VTiN (space group Cmmm) was studied in mBEEF (remark: doubtful: it includes the strain energy of another functional's geometry), where its E_mix (ref. Ti2N and V2N, both P42/mnm) equals -0.763 meV per atom.